DFT results

α-GaN | HSE06@PBE | calculated direct gap Eg,dir 3.199 eV [measured: band gap 3.39 eV (bulk)]